First-principles data

orthorhombic InN in Pbam, orthorhombic, temperature: 300 by r2SCAN → Γ_4ph/Γ_total of heat-carrying phonons (r2SCAN, 300 K) 7 %, phonon mean free path at 50% cumulative lattice thermal conductivity at 300 K (BTE, r2SCAN) 240.8 nm
orthorhombic CuFeSeS in Pmm2, orthorhombic, temperature: 300 by r2SCAN → Γ_4ph/Γ_total of heat-carrying phonons (r2SCAN, 300 K) 22 %, phonon mean free path at 50% cumulative lattice thermal conductivity at 300 K (BTE, r2SCAN) 154.9 nm